Calculated properties

compound & symmetry & theory & K$_{0}$ [GPa] \\
\hline
Sr$_{4}$RhZn$_{3}$ & Pmm2 & DFT-r2SCAN & 29 \\
BaSr$_{2}$CaCu & P4/mmm & DFT-r2SCAN & 17 \\
(NH$_{4}$)$_{2}$VOF$_{4}$ & Pna2$_{1}$ & r²SCAN+U+rVV10 & 37 \\
Cs$_{2}$NaC$_{6}$N$_{9}$ & P6$_{3}$/m & DFT-r2SCAN & 16 \\